DFT results

| crystal | case | theory | remark | single-atom adsorption strength relative to the gas-phase atom (higher = more strongly bound) [eV] |
|---|---|---|---|---|
| single Re atom adsorbed on Ta(110) | unreacted with the surface | DFT (PBEsol) | the same calculation in r2SCAN+rVV10 missed its lab check | 7.61 |